Q: What does r²SCAN on HSE06 geometries give for the N(O)–N(O) complex in monoclinic HfO2 (defect charge +3, S = 1/2, O positions (3 × Hf, d_avg = 2.08 Å) and (3 × Hf, d_avg = 2.08 Å), ~C1 point symmetry)?
A: The net spin on all the Hf atoms is 0.10 electrons, the net spin on all the N atoms is 0.78 electrons and the net spin on all the O atoms is 0.12 electrons.